crystal & space group & system & theory & remark & computed band gap Eg [eV] & experiment \\
\hline
rhombohedral SnPbSSe & R3m & - & HSE06@PBE & - & 0.2 & - \\
Mo4SeTe7 & Pm & - & WC & - & 0.6 & - \\
trigonal MoTi2N3 & P-3m1 & at 4.5 GPa & LDA & - & 0.0 & - \\
α-SnCsI3 & Pm-3m & - & PBE+D3 & - & 0.2 & - \\
LuBi2O4Cl & P4/mmm & -1.5% biaxial strain in the (001) plane & PBEsol+D3 & - & 1.2 & - \\
spinel ZnIn2O4 & Fd-3m & - & vdW-DF-cx & - & 1.2 & - \\
rutile TiO2 & P42/mnm & +1% uniaxial strain along [100] & GW (G0W0 from PBEsol) & doubtful: the step to a band edge, which was taken from another method's bands, may not hold here & 3.2 & unstrained TiO2 (rutile, P42/mnm): band gap = 3.1 eV \\
monoclinic ordered Cd0.5Zn0.5O & Cm & +1% biaxial strain in the (001) plane & vdW-DF-C09 & doubtful: so small a gap may close between the k-points & 0.0 & - \\
rhombohedral AlYN2 & R-3m & - & HSE06@PBE & - & 1.8 & - \\
WMoS3Se & P3m1 & - & revTPSS & - & 0.7 & - \\
CdCoTe2 & P-4m2 & on the lattice of CdMnTe2 & PBE & - & 0.3 & - \\
rhombohedral ZnCaNI & R3m & - & HSE06@PBE & - & 0.9 & - \\
3R-MoS2 & R3m & -0.75% biaxial strain in the (0001) plane & PBE0@PBE & - & 1.9 & - \\
hexagonal B2NAs & P-6m2 & on the lattice of B2NP & rev-vdW-DF2 & - & 0.2 & - \\
tetragonal GeO2 & I4_1/amd & - & HSE06@PBE & - & 4.1 & GeO2 (rutile, P42/mnm): band gap = 4.6 eV \\
NaLiNb2O6 & R3 & at 2 GPa & PBE & - & 3.2 & - \\